r2SCAN predicts that tin(IV) oxide(100) surface (space group P4_2/mnm) (rutile phase, relaxed 1×1 slab, thickness 19.0 Å, interlayer spacing at the cut 0.53 Å, O termination on both faces) (remark: may be a surface state) has a depth of the highest filled level below the vacuum level of 8.40 eV.
r²SCAN molecular dynamics predicts that the recoil ejection of I from the surface of Si(100)(2×1) with H–Si–Si–H dimers after replacement of H by I to a coverage of 5.1 × 10¹⁴ atoms/cm² (4.136 eV primary knock-on atom I in the topmost position, 1 I–Si bond to the slab, directed along the normal toward vacuum, 1.18 nm² cell, 0 K, one simulation) has a force pulling the I back (at 22.79 fs) of 1.94 eV/Å, a force pulling the I back (at 44.79 fs) of 1.98 eV/Å, a force pulling the I back (at 73.39 fs) of 1.78 eV/Å, a force pulling the I back (at 112.99 fs) of 1.19 eV/Å and a force pulling the I back (at 165.79 fs) of 0.28 eV/Å.
r²SCAN + T-matrix and Boltzmann transport gives the Al_i defect in 4H-carborundum (4H phase, defects with charge +1, ignoring phonon scattering by free carriers, mean over crystal directions) (remark: this method missed its lab check on dopants that give free carriers; the defect's scattering is probably a little low; rough, as it's largely extrapolated to long waves) a lattice thermal conductivity at 300 K (1e21 defects/cm³) of 89.3 W/(m K).
LAK on r²SCAN geometries gives an O atom (bonded to 2 Ga and 1 Zn; 3.86 Å from the defect) at an O vacancy with one H 3.9 Å away (charge +1; as H on metal; the missing O was bonded to 3 Ga; the metals nearest to the vacant site are Ga at 1.8 Å, Ga at 2.1 Å, Ga at 2.4 Å, Ga at 2.9 Å and Ga at 3.2 Å) in amorphous gallium zinc oxide with an atomic Ga:Zn ratio of 5:1 (remark: such values missed their lab check; a learned potential made the glass; the sign means little, as η is near 1) a quadrupole coupling C_Q of ¹⁷O of -4.86 MHz.
PBEsol ΔSCF on HSE06 geometries gives a Zr atom (bonded to 6 O at 1.96 to 2.52 Å; 1.8 Å from the defect's centre; 2.3 Å into the amorphous Hf0.5Zr0.5O2 from the interface) at an O vacancy (charge +2; 2.7 Å into the amorphous Hf0.5Zr0.5O2 from the interface) in a stack of Hf0.5Zr0.5O2 on SiO2 (both amorphous) (remark: atoms' shifts narrowly missed their lab check; one small model of the interface; includes a wider rearrangement of the stack; atoms move off their sites) a core-level Zr 3d binding-energy shift (relative to the same atom without the defect) of 0.29 eV, an initial-state part of the Zr 3d shift (relative to the same atom without the defect) of 0.23 eV and a final-state (screening) part of the Zr 3d shift (relative to the same atom without the defect) of 0.06 eV.
rev-vdW-DF2 gives SiH2F2(a) → SiH2F(a) + F(a) on the Si-terminated (110) face of Mo5Si3 (remark: not checked against measurements) a reaction energy (each species adsorbed separately) of 0.00 eV.
RPBE//rev-vdW-DF2 predicts that Al(C2H5)2Cl surface species on a NiAl(100) slab with aluminum termination (remark: the same calculation in rev-vdW-DF2 missed its lab check; some starts fell apart, so it may be short-lived) has an adsorption energy (negative if bound) of -0.97 eV and a formation energy (against Al(s), CH4(g), HCl(g) and H2(g)) of 1.17 eV.
harmonic transition-state theory on r²SCAN+rVV10//rev-vdW-DF2 predicts that the reaction Sc(Me-amd)2* + H* → Sc(Me-amd)* + HMe-amd* on Sc/Si-terminated ScSi(010) (axes c < a < b) (HMe-amd: N,N'-dimethylacetamidine, Me-amd: N,N'-dimethylacetamidinate) (remark: the same calculation in rev-vdW-DF2 missed its lab check on barriers; the saddle is only one stage's, and another may be higher; DFT didn't follow the whole path) has a log10 of the forward rate constant in s⁻¹ (200 °C, per site at unit coverages) of -19.7, a log10 of the forward rate constant in s⁻¹ (300 °C, per site at unit coverages) of -14.0, a log10 of the forward rate constant in s⁻¹ (400 °C, per site at unit coverages) of -10.0 and a log10 of the backward rate constant in s⁻¹ (300 °C, per site at unit coverages) of 9.3.
r2SCAN predicts that ruthenium monosilicide (space group Pm-3m) (constant hydrostatic P = −2 GPa, tension ∥ [111], other σij relaxed, σ and ε referenced to the state under P alone) has a stiffness of the softest long-wavelength acoustic wave (at 5% tensile strain) of 75.2 GPa.
PW6B95-D3(BJ)//ωB97X-D3(BJ) gives the gas-phase protolysis NbCp(CO)4 + HCOOH → Nb(HCOO)(CO)4 + CpH (remark: the same calculation in ωB97M-V missed its lab check on activation energies) an activation enthalpy at 298 K (from separated reactants, singlet path) of 150.0 kJ/mol.
PBEsol predicts that layered hexagonal ZnO alloyed with Be (8.33% of the cation sublattice), flat layers imposed (lattice-matched in plane to wurtzite (0001), biaxially strained by -2%, one SQS supercell (Zn44Be4O48)) (remark: not checked against measurements) has a lattice constant a of 3.118 Å and a lattice constant c of 5.440 Å.
PBEsol ΔSCF on HSE06 geometries predicts that an O atom (bonded to 2 Si at 1.60 to 1.64 Å with an angle of 156°; 2.4 Å from the defect's centre; 1.5 Å into the amorphous SiO2 from the interface at the N face (000-1) of GaN) at interstitial H (charge +1; 0.1 Å into the amorphous SiO2 from the interface at the N face (000-1) of GaN) in a stack of slab of GaN with SiO2-covered polar faces (remark: atoms' shifts narrowly missed their lab check; one small model of the interface) has a core-level O 1s binding-energy shift (relative to the same atom without the defect) of 1.23 eV, an initial-state part of the O 1s shift (relative to the same atom without the defect) of 1.13 eV and a final-state (screening) part of the O 1s shift (relative to the same atom without the defect) of 0.10 eV.
r²SCAN+rVV10 predicts that monoclinic P21/c Hf0.5Zr0.5O2 co-doped with Ca (3.12%) and W (3.12%) on the cation sublattice (fully relaxed, single Hf15Zr15CaWO64 SQS) (remark: not checked against measurements) has a shortest edge of the pseudocubic cell of 5.112 Å, a middle edge of the pseudocubic cell of 5.211 Å and a longest edge of the pseudocubic cell of 5.266 Å.
PBEsol ΔSCF on HSE06 geometries gives an In atom (bonded to 7 O at 2.14 to 2.50 Å; 3.0 Å from the defect's centre; 1.7 Å into the amorphous InGa3Zn2O8 from the interface) at a Ga vacancy with added 3 H (charge 0; 2.5 Å into the amorphous InGa3Zn2O8 from the interface) in a stack of HfO2 on InGa3Zn2O8 (both amorphous) (remark: atoms' shifts narrowly missed their lab check; one small model of the interface) a core-level In 3d binding-energy shift (relative to the same atom without the defect) of 0.09 eV, an initial-state part of the In 3d shift (relative to the same atom without the defect) of 0.05 eV and a final-state (screening) part of the In 3d shift (relative to the same atom without the defect) of 0.04 eV.
r²SCAN+rVV10 gives wurtzite Al0.67Sc0.33N(0001) sandwiched between short-circuited Ru(0001) electrodes (8 cation planes thick, ordered alloy with zigzag chains of the rarer cation, hcp Ru strained to fit the film, abrupt single-domain model, with 1/3 N added for each outermost cation at its top interface, at the top electrode) (remark: this method missed its lab check; includes any change in the interface's bonding) a change in the electron barrier on polarization switching (pointing away from the electrode minus toward it) of 0.11 eV and an effective screening length of 0.004 Å.
HSE06 predicts that the V_O + 2H defect close to the HfSiO4/Si(001) interface (0.4 Å from the upper (001) face of Si, interface 1, into amorphous HfSiO4) (remark: one site in one model; the passivant doesn't stay bonded at the defect; not checked against measurements) has a passivation reaction energy (negative if exothermic) exchanging atoms with H2 molecules (Fermi level at mid-gap of Si) of 0.11 eV.
PBEsol predicts that the band of the Si-O stretch of OH bonded to Si (mixed with the motion of the slab's own bonds; the lower in wavenumber of 2 such; 2 modes per cell) at the reacting site before the step O-HfCl3* + O → O-HfOCl2* + Cl (earlier: HfCl4 binds at O-H and loses Cl as HCl) on α-cristobalite SiO2(101) with 4.9 single silanols per nm² (1.6 nm² cell) (remark: not checked against measurements) has an infrared intensity (per cell, field normal to the surface) of 120 km/mol.
PBEsol predicts that C on S's site next to F on S's site in 2H-MoS2 (space group P63/mmc) (2H polytype, at the measured lattice, charge 0, C3v symmetry) has a mean distance from C to 3 Mo neighbours (for the defect's C) of 1.992 Å and a mean distance from F to 3 Mo neighbours (for the defect's F) of 2.294 Å.
LDA predicts that rutile TiO2 with 2 Mg for Ti and 4 Sb for Ti in 12 formula units (lowest arrangement found, stress-free, space group Pmmn, the ideal rutile cell's axes a ≤ b) (remark: not checked against measurements) has a lattice constant a of 4.599 Å, a lattice constant b of 4.599 Å, a lattice constant c of 3.023 Å, a volume per formula unit of 31.97 Å³ and a largest deviation of a cell angle from 90° of 0.5 degrees.
PBEsol gives Al,H-codoped polar orthorhombic HfO2 (Pca2₁) with Al on 3.12% of cation sites and H on 1.56% of anion sites (fully relaxed, single Hf31AlO63H SQS) (remark: not checked against measurements) a mean optical permittivity of 5.12.
LAK on r²SCAN geometries predicts that a Ga atom (neighbours O at 1.87, 1.91, 1.92 and 1.99 Å; H at 1.80 Å; nearest metal Zn at 2.84 Å; 1.8 Å from the defect) at interstitial H (charge -1; as H on metal; nearest metals Ga at 1.8 Å, In at 1.9 Å, Ga at 2.6 Å, In at 2.8 Å and Zn at 3.5 Å) in amorphous InGaZnO4 (cooled at 3 K/ps) (remark: such values missed their lab check; a learned potential made the glass; usually not the lowest form at this charge; includes a lasting rearrangement of the glass) has a quadrupole coupling C_Q of ⁷¹Ga of 12.0 MHz and a field-gradient asymmetry η of 0.72.
optB88-vdW//rev-vdW-DF2 predicts that Al(CH3)2Cl adsorbed on Al-terminated RuAl(100) precovered with 2.5 Me-amd per nm² (1.61 nm² cell, Me-amd: N,N'-dimethylacetamidinate) (remark: the same calculation in rev-vdW-DF2 missed its lab check on clean surfaces) has an adsorption energy (negative if bound) of -1.50 eV.
transition-state theory with Eckart tunneling on PW6B95-D3(BJ)//ωB97X-D3(BJ) gives the gas-phase protolysis NbCl4F + HF → NbCl3F2 + HCl (remark: the same calculation in ωB97M-V missed its lab check on rates) a log10 of the rate constant in cm³ molecule⁻¹ s⁻¹ (100 °C, high-pressure limit) of -14.1, a log10 of the rate constant in cm³ molecule⁻¹ s⁻¹ (200 °C, high-pressure limit) of -13.8, a log10 of the rate constant in cm³ molecule⁻¹ s⁻¹ (300 °C, high-pressure limit) of -13.6 and a log10 of the rate constant in cm³ molecule⁻¹ s⁻¹ (400 °C, high-pressure limit) of -13.4.
HSE06 predicts that the Y_Al-Zr_Al complex in wurtzite aluminium nitride (space group P6_3mc) (charge -1, spin 1, about Cs symmetry, nucleus: N with 2 Al at 1.80 Å, 1 Zr at 2.10 Å and 1 Y at 2.25 Å, 2.1 Å from the atom with the most spin) (remark: sensitive to the k-mesh) has a principal ¹⁴N hyperfine value (smallest in size) of -0.84 MHz, a principal ¹⁴N hyperfine value (middle in size) of -1.67 MHz, a principal ¹⁴N hyperfine value (largest in size) of -3.43 MHz and a core-polarization part of the isotropic ¹⁴N hyperfine coupling of -0.33 MHz.
r2SCAN gives an In atom (bonded to 6 O; 3.51 Å from the defect) at interstitial H (charge -1; as a hydroxyl; nearest metals In at 2.5 Å, In at 2.5 Å, In at 2.6 Å, In at 2.8 Å and In at 3.2 Å) in amorphous indium gallium oxide with an atomic In:Ga ratio of 3:1 (remark: not checked against measurements; a learned potential made the glass; metals trap two of the electrons, and in HSE06 such forms are almost never as stable as charge +1; includes a lasting rearrangement of the glass; without the cell's charged background, about 0.2 eV higher per unit of positive charge; with the core hole its sign may differ) an initial-state In 1s binding-energy shift (relative to its element's mean in the defect-free film) of -0.41 eV and an initial-state In 1s binding-energy shift (relative to the same atom without the defect) of -0.34 eV.
PBEsol on rescaled r²SCAN geometries predicts that a free-standing 2.29 nm diameter [110] nanowire of Ag (space group Fm-3m) (69 atoms per repeat, 300 K, current along the wire) (remark: not checked against measurements) has a ballistic conductance of 46.4 G₀, a ballistic conductance per cross-sectional area of 0.896 ×10¹⁵ S/m², a ratio to the bulk's ballistic conductance per area of 0.969 and a ratio to the bulk's conductivity (at the same constant relaxation time) of 0.876.
LAK on r²SCAN geometries predicts that a Zn atom (neighbours O at 1.88, 2.00 and 2.06 Å; H at 1.62 Å; nearest metal In at 3.02 Å; 1.62 Å from the defect) at an O vacancy holding one H (charge -1; as H on metal; the missing O was bonded to 3 In and 1 Zn; nearest metals In at 1.9 Å, Zn at 2.2 Å, In at 2.3 Å, In at 2.5 Å and Ga at 3.2 Å) in amorphous oxide with a metal composition of In:Ga:Zn = 4:1:1 (remark: such values missed their lab check; a learned potential made the glass; it may ionize in a larger cell; metals trap two of the electrons, and in HSE06 such forms are almost never as stable as charge +1) has a quadrupole coupling C_Q of ⁶⁷Zn of -21.1 MHz and a field-gradient asymmetry η of 0.83.
PBEsol at r²SCAN's lattice gives the P_S defect in cubic zinc monosulfide (charge 0, D2d but nearly Td symmetry, local vibrational mode: the only one, 2-fold degenerate, in a phonon gap) (remark: its lab check passed, but had no case like this; the cell may be too small; may depend on the cell's size and k-points) a harmonic wavenumber of 249 cm-1.
r2SCAN gives a free-standing 0.44 nm thick (100) film of osmium monosilicide (space group Pm-3m) (3 atomic layers, Si-terminated on both sides, T = 300 K, transport along [010]) (remark: not checked against measurements) a ballistic conductance per width of 4.56 G₀/nm, a ballistic conductance per cross-sectional area of 0.801 ×10¹⁵ S/m², a ratio to the bulk's ballistic conductance per area of 1.85 and a ratio to the bulk's conductivity (at the same constant relaxation time) of 0.994.
HSE06//r²SCAN+rVV10 gives the removal of one surface atom as GeBr2(g) on Ge(111):H, one H on each top Ge atom, after substituting Br for 7.2 H per nm² (1.25 nm² slab cell) (remark: not checked against measurements; an upper bound) a removal energy (at the easiest site found, with any ligands taken from the surface) of 3.34 eV.
r²SCAN ΔSCF on HSE06+D3(BJ) geometries predicts that an O atom (bonded to 1 H at 0.99 Å and 3 Hf at 2.27 to 2.29 Å; bonded to the added H; 5.0 Å into the amorphous HfO2 from the interface) at interstitial H (charge +1; 5.4 Å into the amorphous HfO2 from the interface) in a stack of amorphous HfO2 on monolayer MoS2 (remark: atoms' shifts narrowly missed their lab check; one small model of the interface) has a core-level O 1s binding-energy shift (relative to the same atom without the defect) of 2.14 eV.
HSE06 gives wz-Zn0.67Mg0.33O with a cation-site Ca concentration of 16.7% (fully relaxed, single Zn24Mg16Ca8O48 SQS) (remark: not checked against measurements) a longitudinal sound speed along c at open circuit of 6.50 km/s.